Within PBEsol, Ba10As3P3 in Amm2 (remark: doubtful: the cell and its end members may not have kept one structure) is found to have an energy of mixing from Ba5As3 and Ba5P3 in the P63/mcm structure of 2.456 meV/atom.